First-principles data

Calculations on ordered TiSbTe$_{0.75}$Se$_{0.25}$ [C2] with SCAN+rVV10 yield a density of states N(E) averaged over approximately E$_F$ ± 0.4 eV of 0.287 states/eV per atom.
Calculations on the (11$\bar{2}$0) face of IrRu [P$\bar{6}$m2] (slab thickness = 4.1 Å) with DFT-r2SCAN yield a density of states N(E) averaged over approximately E$_F$ ± 0.2 eV of 1.638 states/eV per atom.
With r2SCAN+D3(BJ), we obtain for GaTe [R$\bar{3}$m] a single-crystal elastic constant C44 of 9.59 GPa and a Poisson's ratio from the Hill-averaged bulk and shear moduli of 0.227.
With DFT-HSE06, we obtain for the (100) face of CuScOS [P4/nmm] (slab thickness = 10.8 Å) (remark: doubtful: the cells may differ in a second way, such as a distortion that only some of them made, so their differences needn't come from the stated change) an ionization potential of 4.70 eV.
With DFT-HSE06, we obtain for the (010) surface of monoclinic Al1 Bi2 O6 Sc1 [P21/c] (11.2-Å-thick slab) a calculated band gap of 3.29 eV.
Calculations on the point defect Ga$_{In}$ (site 2 of 2) in Al$_2$InAs$_3$ [P1] (on 1 of 4 sublattice sites) with DFT-HSE06 yield a calculated widest gap in the density of states around E$_F$ of 1.829 eV and a calculated energy of the lowest unoccupied state relative to the highest occupied state of 1.829 eV.
Calculations on Zr substituting for Ta in Ta2Co [I4/mcm] (1 in 16) with DFT-r2SCAN yield a density of states N(E) averaged over approximately E$_F$ ± 0.4 eV of 0.888 states/eV per atom.
With DFT-HSE06, we obtain for the neutral point defect Ge$_{Ir}$ in IrMnTiGe [F$\bar{4}$3m] (32-atom simulation cell, with respect to the elemental phases) (remark: doubtful: it includes the strain energy of another functional's geometry) a defect formation energy of 5.19 eV.